Simulation summary

| compound | space group | method | average volume per atom [Å³ per atom] |
|---|---|---|---|
| Mn<sub>4</sub>YC<sub>4</sub> | P4<sub>2</sub>/nmc, No. 137 | GGA-PBE | 9.3 |